Crystal; System; Functional; Remark; Segregation energy from a substitutional site in bulk RhAl (negative if bound) [eV]
Zr-for-Rh substitution at the Σ5 (310)[001] symmetric tilt grain boundary in RhAl of CsCl type; solute on the most highly compressed Rh site, 0.84 nm² of boundary per solute atom; r²SCAN; not checked against measurements; -0.53